ZrSi3C4 [P3m1, No. 156]
functional: DFT-PBE
enthalpy of formation: -0.03 eV atom⁻¹

Ru2NbO6 [P4_2/mnm, No. 136]
functional: DFT (r2SCAN)
enthalpy of formation: -1.78 eV atom⁻¹

GaHfS3 [P3m1, No. 156]
functional: r2SCAN+rVV10
enthalpy of formation: -1.39 eV atom⁻¹

FrCuF3 [C2]
functional: DFT (r2SCAN)
enthalpy of formation: -2.30 eV atom⁻¹